DFT results

anatase TiO$_2$ (101) (bulk I41/amd, free-standing slab, 6 cation layers), p(2×1), clean surfaces, 2 substitutional Nd at Ti sites with 1 O vacancy per 39 Å² cell, dopants in the middle of the film by LDA on r²SCAN+rVV10 geometries (remark: not checked against measurements) => solution energy (taking up hexagonal Nd2O3 and giving off rutile TiO2) 0.962 eV per Nd, magnitude of the change on doping in the vacuum-level step 0.40 eV